DFT results

- monoclinic Fe3Mn in C2/m, -0.75% uniaxial strain along [100]: MACE-MPA-0 (machine-learned potential) E(ε) − E(0) 0.471 meV per atom, axial stress under uniaxial loading (tensile positive) -1.944 GPa
- tetragonal BaFe2As2 in I4/mmm, +2.4% biaxial strain in the (001) plane, other dimensions held: MACE-MPA-0 (machine-learned potential) E(ε) − E(0) 13.41 meV per atom, mean biaxial stress (tension positive) 4.217 GPa
- orthorhombic O8Si2SnZr in Immm, -4.5% biaxial strain in the (001) plane, other dimensions held: PW91 (remark: doubtful: it includes the strain energy of another functional's geometry) E(ε) − E(0) 141.4 meV per atom
- orthorhombic BiLi2NbO6 in Amm2, +1.5% uniaxial strain along [010]: PBEsol E(ε) − E(0) 0.819 meV per atom, axial stress under uniaxial loading (tensile positive) 1.139 GPa
- calcite-type gallium borate, +2% biaxial strain in the (0001) plane: PBEsol E(ε) − E(0) 10.01 meV per atom, mean biaxial stress (tension positive) 9.436 GPa
- rhombohedral Co9Ta2W in R3m, -0.75% uniaxial strain along [11-20]: PET-OMat-S (machine-learned potential) E(ε) − E(0) 0.739 meV per atom, axial stress under uniaxial loading (tensile positive) -2.632 GPa
- trigonal Al2CNTi4 in P-3m1, -3.6% biaxial strain in the (10-10) plane, other dimensions held: PBEsol (remark: doubtful) E(ε) − E(0) 45.56 meV per atom
- TaNbO5 in Pmn21, +3% biaxial strain in the (001) plane, other dimensions held: PET-OMat-S (machine-learned potential) E(ε) − E(0) 24.22 meV per atom, mean biaxial stress (tension positive) 8.079 GPa
- rhombohedral ordered In0.4Ga0.2Al0.4P in R3m, +1.2% uniaxial strain along [1-100]: r2SCAN E(ε) − E(0) 1.166 meV per atom, axial stress under uniaxial loading (tensile positive) 1.387 GPa
- tetragonal ordered AlP0.75As0.25 in I-42m, +1% biaxial strain in the (001) plane: GFN1-xTB (tight binding) E(ε) − E(0) 1.271 meV per atom, mean biaxial stress (tension positive) 0.932 GPa
- orthorhombic Au2In in Amm2, +3% biaxial strain in the (001) plane, other dimensions held: PET-MAD-S 1.6 (machine-learned potential) E(ε) − E(0) 19.52 meV per atom, mean biaxial stress (tension positive) 4.800 GPa
- monoclinic Al4Cu3LiO8 in C2, -1% biaxial strain in the (010) plane: rigid-ion Morse (force field) E(ε) − E(0) 1.672 meV per atom, mean biaxial stress (tension positive) -2.802 GPa
- tetragonal AlBiPd4Y4 in P4/m, +3% uniaxial strain along [100], other dimensions held: MACE-MPA-0 (machine-learned potential) E(ε) − E(0) 6.327 meV per atom, axial stress under uniaxial loading (tensile positive) 2.904 GPa
- indium nitride, +1.2% biaxial strain in the (0001) plane: SCAN E(ε) − E(0) 2.839 meV per atom, mean biaxial stress (tension positive) 2.809 GPa
- ScInN2 in C2/m, +1.6% biaxial strain in the (001) plane, other dimensions held: PBE (remark: doubtful) E(ε) − E(0) 7.694 meV per atom
- trigonal ordered CdSe0.5Te0.5 in P3m1, -1.5% biaxial strain in the (0001) plane: bond-order (force field) E(ε) − E(0) 2.809 meV per atom, mean biaxial stress (tension positive) -1.084 GPa
- orthorhombic CaCo5HfNi5 in Cmm2, -3.6% uniaxial strain along [010], other dimensions held: LDA (remark: doubtful) E(ε) − E(0) 16.71 meV per atom
- W3MoSe6Te2 in Pm, -2.4% biaxial strain in the (001) plane, other dimensions held: SevenNet-l3i5+D3(BJ) (machine-learned potential) E(ε) − E(0) 15.60 meV per atom, mean biaxial stress (tension positive) -5.117 GPa
- ZnSiO3 in Ibam, +1% biaxial strain in the (100) plane: MACE-MPA-0 (machine-learned potential) E(ε) − E(0) 1.374 meV per atom, mean biaxial stress (tension positive) 1.539 GPa
- tetragonal ordered BaZr0.5Ti0.5O3 in P4/mmm, +2.4% uniaxial strain along [001]: MACE-MPA-0 (machine-learned potential) E(ε) − E(0) 5.628 meV per atom, axial stress under uniaxial loading (tensile positive) 5.079 GPa
- BaPI in Cc, +1.6% biaxial strain in the (010) plane: PET-OMat-S (machine-learned potential) E(ε) − E(0) 2.329 meV per atom, mean biaxial stress (tension positive) 0.642 GPa
- RuCo2NiSi8 in P2/m, +1% biaxial strain in the (001) plane, other dimensions held: PBEsol E(ε) − E(0) 3.238 meV per atom, mean biaxial stress (tension positive) 3.975 GPa
- monoclinic HfMo2N4W in P2/m, +1.5% biaxial strain in the (100) plane, other dimensions held: SevenNet-l3i5 (machine-learned potential) E(ε) − E(0) 10.68 meV per atom, mean biaxial stress (tension positive) 10.51 GPa
- cubic ordered Ga0.25Al0.75N in P-43m, +2% biaxial strain in the (001) plane: PBE E(ε) − E(0) 6.801 meV per atom, mean biaxial stress (tension positive) 4.947 GPa
- Al2AsP in P-4m2, -3% uniaxial strain along [001]: PBE E(ε) − E(0) 4.949 meV per atom, axial stress under uniaxial loading (tensile positive) -2.238 GPa
- SnSi7C8 in P3m1, -2% uniaxial strain along [0001]: GFN1-xTB (tight binding) E(ε) − E(0) 6.057 meV per atom, axial stress under uniaxial loading (tensile positive) -8.466 GPa
- orthorhombic C3Ge2Si3 in Cmm2, -1.5% biaxial strain in the (001) plane: PET-MAD-S 1.6 (machine-learned potential) E(ε) − E(0) 5.339 meV per atom, mean biaxial stress (tension positive) -4.403 GPa
- tiemannite (mercury selenide), +4.5% biaxial strain in the (001) plane: Stillinger-Weber (force field) E(ε) − E(0) 20.38 meV per atom, mean biaxial stress (tension positive) 2.494 GPa
- monoclinic Bi2Ni3Sn2 in C2/m, -3% biaxial strain in the (010) plane: r2SCAN E(ε) − E(0) 16.21 meV per atom, mean biaxial stress (tension positive) -4.862 GPa
- LaLuAl2O6 in I-42m, +2% uniaxial strain along [110], other dimensions held: PBE E(ε) − E(0) 3.731 meV per atom, axial stress under uniaxial loading (tensile positive) 5.428 GPa
- cubic K4S4Sn in P-43m, -0.75% biaxial strain in the (001) plane: PBE E(ε) − E(0) 0.438 meV per atom, mean biaxial stress (tension positive) -0.255 GPa
- orthorhombic CoNiPt2 in Pmmm, +3% biaxial strain in the (100) plane, other dimensions held: EAM (force field) E(ε) − E(0) 33.27 meV per atom, mean biaxial stress (tension positive) 13.22 GPa